At the PBEsol on HSE06 geometries level, a manganese atom occupying an aluminum lattice site (Mn$_{\mathrm{Al}}$) in corundum (Al$_2$O$_3$) (charge 0, spin 2, about C1 symmetry, nucleus: O with 3 Al at 1.88 to 2.01 Å and 1 Mn at 1.95 Å, 1.95 Å from the atom with the most spin) shows an isotropic hyperfine interaction with the oxygen-17 nucleus of 0.62 MHz, an A$_{dip}$(¹⁷O) (A∥ = A$_{iso}$ + 2A_dip) of 1.57 MHz, an eQV_zz/h at the ¹⁷O nucleus of 2.69 MHz and a spin density integrated over the atom's Voronoi cell of 0.002 electrons.
According to PBEsol on HSE06 geometries, the lanthanum-lanthanum pair (La$_{\mathrm{Zr}}$–La$_{\mathrm{Zr}}$) in monoclinic ZrO$_2$ [P2$_1$/c, no. 14] (charge -1, spin 1/2, about C1 symmetry, nucleus: O with 3 Zr at 2.05 to 2.18 Å, 2.84 Å from the atom with the most spin) (remark: this charge is never the stable one) has an isotropic hyperfine interaction with the oxygen-17 nucleus of -5.07 MHz, an A$_{dip}$(¹⁷O) (A∥ = A$_{iso}$ + 2A_dip) of -7.15 MHz, an eQV_zz/h at the ¹⁷O nucleus of 1.01 MHz and a spin density integrated over the atom's Voronoi cell of 0.046 electrons.
According to r²SCAN on HSE06 geometries, the fluorine-barium pair (F$_{\mathrm{i}}$–Ba$_{\mathrm{Hf}}$) in monoclinic HfO$_2$ (charge 0, spin 1/2, about C1 symmetry, nucleus: O with 3 Hf at 2.06 to 2.18 Å and 1 Ba at 2.52 Å, 4.79 Å from the atom with the most spin) (remark: a lower, rearranged state exists; in a test radical the isotropic part was over 25% off the all-electron value) has an isotropic hyperfine interaction with the oxygen-17 nucleus of -6.51 MHz and an A$_{dip}$(¹⁷O) (A∥ = A$_{iso}$ + 2A_dip) of -3.64 MHz.
According to HSE06, a sulfur atom occupying an oxygen lattice site (S$_{\mathrm{O}}$) in hexagonal GeO$_2$ (charge +1, spin 1/2, about C1 symmetry, nucleus: O with 2 Ge at 1.72 to 1.77 Å, 3.09 Å from the atom with the most spin) (remark: a lower, rearranged state exists) has an isotropic hyperfine interaction with the oxygen-17 nucleus of 0.67 MHz, an A$_{dip}$(¹⁷O) (A∥ = A$_{iso}$ + 2A_dip) of -2.58 MHz, an eQV_zz/h at the ¹⁷O nucleus of -7.96 MHz, a quadrupole asymmetry parameter of 0.51, a spin density integrated over the atom's Voronoi cell of 0.013 electrons and a spin-up minus spin-down p occupation in the atom's PAW sphere of 0.011 electrons.